{"compound": "2H-AlP", "method": "PBE", "lowest optical phonon at the zone centre (negative if imaginary) [cm⁻¹]": 105.3, "mean electronic relative permittivity": 8.203, "long-wavelength refractive index (mean over directions)": 2.864, "birefringence (extraordinary less ordinary index)": 0.061, "experiment": "AlP (F-43m): electronic permittivity 7.54, refractive index 3.03 (near the band gap wavelength)"}